compound & symmetry & case & theory & volume [Å³/atom] \\
\hline
InCuAu & #187 & - & r²SCAN & 17.3 \\
AgPd5 & #123 & - & EAM (force field) & 15.1 \\
Ti2SiWC4 & #156 & - & HSE06 & 12.2 \\
WHf2Se3Te3 & #156 & - & vdW-DF3-opt1 & 25.2 \\
YB & #63 & - & HISS & 18.4 \\
MoW5N6 & #156 & +2% equibiaxial strain in (0001) & optB88-vdW & 12.2 \\
MgTiF6 (magnesium hexafluorotitanate) & #163 & -3% uniaxial deformation along [0001] & PBEsol & 12.3 \\
GdLa6Se8 & #225 & - & HSE06 & 29.6 \\
GaIn4Au3Ba2 & #115 & -1.5% equibiaxial strain in (100) & r²SCAN & 25.9 \\
Bi2Zr3Sb & #63 & - & HSE06 & 24.3 \\
LuLiS2 & #166 & -3% equibiaxial strain in (0001) & TM & 17.9 \\
Mg2Ni3Si & R-3m & -2% uniaxial strain along [0001] & PET-MAD-S 1.6 (machine-learned potential) & 12.7 \\